| formula | symmetry | case | method | calculated band gap [eV] |
|---|---|---|---|---|
| Rb2TlAs | Amm2 | on the lattice of Cs2TlAs | HSE06 | 0.6 |